hexagonal FeHfSi (space group P-62m) | DFT (r2SCAN) | volume: 15 Å³/atom
tetragonal HgBH3Te (space group I-4) | r2SCAN+rVV10 | formation energy: 0.0 eV/atom
Sr2Y2Se5 (space group C2/m) | DFT (r2SCAN) | volume: 31 Å³/atom
rhombohedral V6SiN7 (space group R-3m) | DFT (r2SCAN) | formation energy: -1.2 eV/atom
hexagonal Y3SiN4F (space group P6_3mc) | diffusion Monte Carlo on cohesion (with LDA's fixed nodes) | cohesive energy by diffusion Monte Carlo: 6.31 eV per atom
monoclinic CrBi2SbS6 (space group P2_1/m) | r2SCAN+rVV10 | density: 5.55 g/cm³ | energy above competing phases: 38 meV/atom | cohesive energy: 3.55 eV/atom
tetragonal BeCu2SiTe4 (space group I-42m) | r2SCAN+rVV10 | volume: 25 Å³/atom
Al4As2Se3 (space group Cc) | DFT (r2SCAN) | density: 3.76 g/cm³ | energy above competing phases: 2 meV/atom | cohesive energy: 3.91 eV/atom